PW91 gives ordered CdS0.75Te0.25 [#156] a theoretical E_gap of 0.00 eV.